Computed values

Formula & Symmetry & System & Method & Remark & log10 of the Cu tracer diffusivity (or its upper bound) at 600 K in the defect-free crystal from universal MLIP molecular dynamics [cm²/s] \\
\hline
rhombohedral Cs$_{2}$Cu$_{7}$Se$_{6}$ & R32 & element: Cu, temperature: 600, vacancies: 0 & PET-MAD, by classical dynamics & an upper limit & -7.72 \\